Calculated properties

Formula, Space group, System, Theory, Ionization potential (IP) [eV]
orthorhombic AlOF, Cmcm, (010) facet, DFT (r2SCAN), 9.55
KMn2FeO6, Cmcm, (001) surface, r2SCAN+U, 3.47
Al3SiCN3, P3m1, (11-20) surface, DFT (r2SCAN), 5.19
zinc-blende MgSe, F-43m, (110) surface, r2SCAN+rVV10, 6.47
monoclinic CaV₄O₁₁, C2/m, (101̄) facet, DFT (r2SCAN), 8.70
monoclinic CdZn₃Sb₈, C2, (001) facet, DFT (r2SCAN), 4.32
ScNbO4, I41md, (100) surface, DFT (r2SCAN), 7.66
tetragonal Ge₃As₄, I4̄2m, (001) facet, DFT (r2SCAN), 5.07